DFT results

Compound; Symmetry; Case; Functional; Remark; Nearest-neighbor Ar-Zr distance (charge state +2) [Å]
ZrO₂; Pca2₁; Arᵢ center; DD-RSH-CAM; the guest may have taken a host atom's site; 2.46